MnCuCo4Sn2 [P4/mmm], SL with (m, n) = (1, 1) | vdW-DF2 (remark: doubtful: it relaxed to a cell whose proportions differ from the given one's by over 8%) | volume: 14.5 A^3/atom
TaSe2, 2D sheet, two monolayers in the same orientation, selenium above tantalum | r2SCAN+rVV10 | vacuum work function: 4.80 eV
Sr2Au [Fm-3m] | rSCAN (remark: doubtful: it includes the strain energy of another functional's geometry) | formation energy from the elements: -0.53 eV atom⁻¹
K4Sn2Ge2As2SbP [Cm], SL with (m, n) = (1, 1) | DFT (r2SCAN) | formation energy from the elements: -0.39 eV atom⁻¹